Mn10Pb3Sn3 (#189) by DFT-r2SCAN => shear modulus G 18 GPa, modulus of elasticity in tension 47 GPa
Sc4GeS2 (R-3m) by DFT-r2SCAN => shear modulus G 28 GPa, modulus of elasticity in tension 74 GPa
MoBe3Cd4Sn8P16 (#82) by DFT-r2SCAN => shear modulus G 37 GPa, modulus of elasticity in tension 95 GPa
K3AgSn3Se8 (#125) by r2SCAN+rVV10 => shear modulus G 13 GPa, modulus of elasticity in tension 32 GPa